Mg2AuZn3 (R-3m, #166) was studied in OFR2, where its DOS near EF (about ±0.2 eV) equals 0.267 states/eV per atom.
Na2Ge2Se5 (P21/c, #14) was studied in MACE-MPA-0 (machine-learned potential), where its GH equals 3.56 GPa, its isotropic Young's modulus in the Voigt–Reuss–Hill (VRH) scheme equals 9.77 GPa, its VRH Poisson's ratio equals 0.373, its polycrystalline P-wave velocity equals 2.202 km s⁻¹, its polycrystalline transverse sound velocity equals 0.991 km s⁻¹ and its elastic Debye temperature θD equals 107.3 K.
SiSe2 (P21/c, #14) (-1% uniaxial strain along [010]) was studied in PBE0-1/3, where its computed band gap equals 4.5 eV. In experiments on unstrained SiSe2 (phase not stated), the band gap is 2.4 eV.
USbBi (P4/nmm, #129) (+3.6% biaxial strain in the (001) plane, other dimensions held) was studied in hybrid DFT (HSE06), where its computed band gap equals 0.0 eV.
Within optB88-vdW, NbZn2Tl (P4/mmm, #123) is found to have a formation energy from the elements of 0.1 eV/atom.
TeSe3O (P1, #1) was studied in hybrid DFT (HSE06) (remark: doubtful: it includes the strain energy of another functional's geometry), where its formation energy from the elements equals -0.2 eV/atom.
Within rev-vdW-DF2, Ga2TeSe (P63mc, #186) is found to have a single-crystal elastic constant C13 of 10.14 GPa, a single-crystal elastic constant C33 of 33.63 GPa, a single-crystal elastic constant C44 of 8.33 GPa and a VRH Poisson's ratio of 0.250.
Rh2ZnAuBi8 (I4/mmm, #139) was studied in PET-OMat-S (machine-learned potential), where its lowest ω_opt(Γ) (< 0 if imaginary) equals 31.02 cm-1.
AgAuB2O4 (C2, #5) was studied in r²SCAN+D3(BJ), where its formation energy from the elements equals -1.5 eV/atom.
Within DFT-PBEsol, NbVO5 (Cc, #9) (+3% uniaxial strain along [010], other dimensions held) is found to have a computed lowest direct bandgap of 2.144 eV.
Within OFR2, Ru2BiO6 (P-31m, #162) is found to have a spectral reflectance at 589 nm of 19.86 %, an index of refraction n for 589 nm light of 2.420, a 589 nm extinction coefficient of 0.618, an index of refraction n for 193 nm light of 1.859 and a 193 nm extinction coefficient of 1.664.
Within DFT-PBEsol, Np2Pd2In (P4/mbm, #127) (remark: not the ground state) is found to have a DOS near EF (about ±0.2 eV) of 3.415 states/eV per atom, a degree of spin polarisation around EF of 84.38 %, a GH of 25.88 GPa, an isotropic Young's modulus in the Voigt–Reuss–Hill (VRH) scheme of 71.79 GPa, a single-crystal elastic constant C11 of 134.8 GPa and a single-crystal elastic constant C12 of 77.56 GPa.
Within DD-PBE0, C20H28O4 (P-1, #2) is found to have a computed band gap of 5.8 eV.
Within MACE-MPA-0 (machine-learned potential), In2Ga3N5 (R3m, #160) is found to have a volume of 13 Å³/atom.
C6H5IN2 (P-1, #2) was studied in PET-MAD-S 1.6+D3(BJ) (machine-learned potential), where its GH equals 8.20 GPa, its isotropic Young's modulus in the Voigt–Reuss–Hill (VRH) scheme equals 19.90 GPa and its VRH Poisson's ratio equals 0.214.
Tl4Se5Te (I4/m, #87) (at 2 GPa) was studied in DFT (r2SCAN), where its relative change in volume ΔV/V0 equals -4.635 %.
BaCa3Zn2N2As2 (Pm) was studied in GLLB-SC, where its direction-averaged hole mass mh (harmonic mean) equals 0.266 m0.
Sb4Se3 (R-3m, #166) was studied in PET-OMAD-S+D3(BJ) (machine-learned potential), where its formation energy from the elements equals -0.2 eV/atom.
Within rev-vdW-DF2, Sc2S2Se (R-3m, #166) is found to have a direction-averaged hole mass mh (harmonic mean) of 0.379 m0, a GH of 21.68 GPa, an isotropic Young's modulus in the Voigt–Reuss–Hill (VRH) scheme of 54.49 GPa, a single-crystal elastic constant C11 of 111.6 GPa and a single-crystal elastic constant C12 of 29.15 GPa.
Within BEEF-vdW, LiMnAu2 (Fm-3m) (spins up-up-down-down) is found to have a net magnetization of 0.0 Bohr magnetons per atom.
Within DFT (r2SCAN), SrAgTeI (P4/nmm, #129) is found to have a volume of 33 Å³/atom.
Within GW (G₀W₀@PBE), Ba2LaTaO6 (R-3) (-0.75% uniaxial strain along [1-100]) (remark: doubtful: the cells may differ in a second way, such as a distortion that only some of them made, so their differences needn't come from the stated change) is found to have a computed band gap of 5.0 eV.
Within HSEsol, C18H12N2O2 (C2) is found to have a computed lowest direct bandgap of 3.770 eV.
Within HLE17, GeH3Cl (Cmc21) (-1% biaxial strain in the (001) plane) (remark: doubtful) is found to have a direction-averaged hole mass mh (harmonic mean) of 2.222 m0.
Within hybrid DFT (HSE06), Mo3W3Si2 (R32) is found to have a volume of 15 Å³/atom.
Within PBEsol+DMFT, NiCu4In3 (P3m1) is found to have a largest persistent d-electron local moment in the paramagnet of 0.321 μ_B, a largest equal-time local magnetic moment of any d shell of 0.990 μ_B and a quasiparticle mass enhancement of 1.550.
Fr5BrClI3 (P-1) (P1 order with 42% unlike pairs) was studied in DFT-PBEsol, where its E_rel (reference: Cm ordering, 37% unlike pairs) equals 0.963 meV per atom.
Within PET-OMat-S (machine-learned potential), Ni2Ag2Cu3Al3 (Cm, #8) is found to have a volume of 14 Å³/atom.
Within DFT (r2SCAN), Sc5GaTe4 (I4/m, #87) (at 0.5 GPa) is found to have a DOS near EF (about ±0.2 eV) of 0.485 states/eV per atom.
Hf4CoCu3 (Pmm2, #25) was studied in MVS, where its DOS near EF (about ±0.2 eV) equals 0.850 states/eV per atom.
Within hybrid DFT (HSE06), Sr2LuBiO6 (C2/m, #12) (-1.6% biaxial strain in the (010) plane) is found to have a computed band gap of 3.9 eV.
BaSbTe2F (P21/c, #14) was studied in r²SCAN+D3(BJ)-ATM, where its volume equals 32 Å³/atom.